a (1 0 0)-oriented ZrTiCu surface (space group I4mm) (9.2 Å film) was studied in HSE06 hybrid DFT, where its calculated E_gap equals 0.00 eV. Within HSE06 hybrid DFT, the neutral Ge_Si defect (next to 1 Ge and 3 Sn) in ordered Sn0.5Ge0.25Si0.25 (space group Pm) (24-atom cell, from the pure elements) (remark: doubtful: it includes the strain energy of another functional's geometry) is found to have a formation enthalpy of -0.21 eV. The neutral v_Pt defect in MnPt2Cu5 (space group Pbam) (32-atom cell) was studied in HSE06 hybrid DFT, where its average DOS within approximately ±0.4 eV of the Fermi level equals 0.212 states/eV per atom, its net spin magnetization integrated over the cell equals 0.002 μB and its largest local spin magnetic moment μ_spin equals 4.364 μB. a (1 1 0)-oriented MoMn2Ga surface (space group Fm-3m) (4.1 Å film) was studied in r²SCAN+SOC (remark: doubtful), where its surface energy equals 1.72 J/m^2. a (11-20)-oriented hexagonal Gd2O3 surface (7.4 Å film) was studied in DFT (PBEsol), where its magnetic moment equals 2.80 μB/atom. A 2D sheet of CaOBr (space group C2/m) (1 layer) was studied in r²SCAN+D3(BJ), where its formation energy from the elements equals -2.31 eV atom⁻¹. Ca3Ir2Zn3 (space group Cmcm) was studied in MGGAC, where its average DOS within approximately ±0.4 eV of the Fermi level equals 0.376 states/eV per atom. B substituting for Zn in Ba2CuZnO4 (space group P4/mmm) (1 in 4) was studied in HISS, where its average DOS within approximately ±0.4 eV of the Fermi level equals 0.064 states/eV per atom. Within DFT (PBEsol), Y3LuSi4 (space group Cm) is found to have a cell volume per atom of 20.6 Å³ per atom. Within SevenNet-0 (machine-learned potential), Sc2NbB6 (space group P6/mmm) is found to have a formation energy from the elements of -0.91 eV atom⁻¹. Within MN15, beta-K2SO4-type Ba2SiO4 is found to have a calculated largest spacing between adjacent energy levels near the Fermi level of 7.996 eV and a calculated energy separation between the highest filled and lowest empty states of 7.996 eV. a (1 0 0)-oriented ordered Ga0.2Al0.8As surface (space group I-4m2) (8.0 Å film) was studied in DFT-LDA, where its VBM depth below vacuum equals 5.48 eV.